r2SCAN run on Mo2RhNi (I4/mmm) finished: room-temperature resistivity = 22.0 uOhm cm
rVV10 run on PSbZn (P3m1, trigonal) finished: mean atomic volume = 21.5 Å³ per atom
PBEsol run on ordered Ga0.5Al0.5As0.5Sb0.5 (Pmc21, orthorhombic), (100)-plane biaxial strain: +0.5% finished: lowest zone-centre optic mode frequency (negative when imaginary) = 46.42 cm^-1
HSE06 run on LaAuSO2 (P21) (remark: without LO-TO splitting) finished: highest Γ-point phonon frequency = 621 cm^-1